Simulation summary

Formula  Symmetry  Case  Theory  Theoretical E_gap [eV]  experiment
Ta-Pt-Ag compound Ta6PtAg  Pm-3  -  HSE06  0.00  -
ordered CdS0.8Se0.2  I-4  -  mBJ  2.43  -
Ni2In-type Fe2Ge  -  -  HSE12  0.00  -
Cu-Pt-Al compound CuPt4Al5  P4/m  -  LDA+SOC  0.00  -
ordered K1.5Rb0.5CuSb  Pm  -  GGA-PBEsol  1.03  -
CaSbN  P2_1/m  -  HSE06  0.00  -
hafnium indium nitride (HfIn3N4)  Pm-3m  (110) biaxial strain, ε = -0.8%  HSE06  0.00  -
4H-SiC  -  -  HSE06  3.17  band gap = 3.3 eV (4H, approximate)
AgInGa4S4Se4  P-42m  [110], [001] shear strain component = +0.75%  HSE06  1.32  -
Ru3GeSi2  P4/mmm  -  PBEsol+DMFT  0.00  -
ordered Au2Sn0.5Si0.5Bi2  Pm  -  HISS  0.00  -
Sc4SbTe4  C2/m  uniaxial [001] strain of -3%, laterally clamped  HSE06  0.00  -